At the DFT (r2SCAN) level, a self-supporting film (orientation (111), thickness 0.22 nm) of rhodium (Rh) (Fm-3m, cubic) (1 monolayer, 300 K, transport along [10-1]) (remark: not checked against measurements; magnetic here, unlike the bulk, perhaps spuriously) shows a ballistic conductance per width of 9.22 G₀/nm, a ballistic conductance per cross-sectional area of 3.25 ×10¹⁵ S/m², a ratio to the bulk's ballistic conductance per area of 1.41, a ratio to the bulk's conductivity (at the same constant relaxation time) of 1.48 and a share of the ballistic conductance in the majority spin channel of 30 %. According to PBEsol on rescaled r2SCAN geometries, a self-supporting film (orientation (110), thickness 1.78 nm) of molybdenum (Mo) (Im-3m, cubic) (conduction along [001] at 300 K, 8 atomic planes thick) (remark: not checked against measurements) has a ballistic conductance per width (Fermi level shifted by -0.2 eV) of 31.6 G₀/nm, a ballistic conductance per width (Fermi level shifted by -0.1 eV) of 31.7 G₀/nm, a ballistic conductance per width (Fermi level shifted by +0.1 eV) of 33.0 G₀/nm and a ballistic conductance per width (Fermi level shifted by +0.2 eV) of 34.6 G₀/nm. At the RPBE on rescaled r2SCAN geometries level, a free-standing 1.11 nm thick (111) film of Ir (Fm-3m) (5 atomic layers, with 7.8 N atoms/nm² adsorbed in an ordered layer on the top face, 300 K, current along [1-21]) (remark: not checked against measurements) shows a ballistic conductance per width of 21.5 G₀/nm, a ballistic conductance per cross-sectional area of 1.48 ×10¹⁵ S/m², a ratio to the bulk's ballistic conductance per area of 0.750, a ratio to the bulk's conductivity (at the same constant relaxation time) of 0.507 and a ratio to the clean film's ballistic conductance (along the same crystal direction) of 0.857. According to RPBE on rescaled r2SCAN geometries, a self-supporting film (orientation (0001), thickness 1.75 nm) of molybdenum phosphide (MoP) (P-6m2, hexagonal) (thickness 11 atomic layers, two Mo-terminated surfaces, plus an ordered top-side F adlayer, areal density 5.5 at./nm², T = 300 K, I ∥ [1-100]) (remark: not checked against measurements) has a ballistic conductance per width (Fermi level shifted by -0.2 eV) of 14.5 G₀/nm, a ballistic conductance per width (Fermi level shifted by -0.1 eV) of 13.4 G₀/nm, a ballistic conductance per width (Fermi level shifted by +0.1 eV) of 13.3 G₀/nm and a ballistic conductance per width (Fermi level shifted by +0.2 eV) of 13.0 G₀/nm.